Simulation summary

Compound, Space group, Case, Theory, Remark, Result
monoclinic HfO2, "P21/c, no. 14", "O-site Se, on O bonded to 3 Hf at 2.08 Å on average, magnetization 0 μB per cell at charge 0 and 1 μB per cell at charge -1", HSE, the host also self-traps holes; such values missed their lab check, emission width at 0 K (hole capture at charge -1) 0.50 eV
wurtzite GaN, P63mc, "In on Ga's site next to a vacancy of N, net spin 0 μB at charge +1 and 1 μB at charge 0", DD-r2SCAN, such values missed their lab check, emission width at 0 K (hole capture at charge 0) 0.39 eV